Compound  Symmetry  System  Method  Calculated band gap [eV]
Cu₂CaS₂  P-3m1, no. 164  (11-20) facet, 11.5 Å film  HSE06  2.26
K2HfF6  P-62m  -  GW (G0W0 from HSE06)  11.09
BiLi₉Sb₂  Immm, no. 71  -  HSE06  1.04
Al₅AsSe₄  Immm, no. 71  -  r²SCAN  0.00
Na3SeH  Pm-3m  -  rVV10  2.75
In₃AsS₃  Cm, no. 8  -  HSE06  1.15
CsKI2O6  Pm  -  PBEsol+D3(BJ)  2.73
CoAg2Cu3  P-3m1  (10-10) surface, 9.2 Å film  PBEsol+SOC  0.00